Task: estimate the DFT-HSE06 result for Ga₃NAs₂ [I-4m2] (under biaxial strain of +1.5% in the (001) plane).
Answer: calculated band gap 0.4 eV